Simulation summary

At the optB88-vdW//rev-vdW-DF2 level, the cyclo[C(CH$_{2}$CH$_{3}$)CH(O)CHCHCH] surface species on rhodium (100) (remark: the same calculation in rev-vdW-DF2 missed its lab check) shows an E$_{form}$ (ref. CH$_{4}$(g), H$_{2}$O(g), H$_{2}$(g)) of 5.16 eV.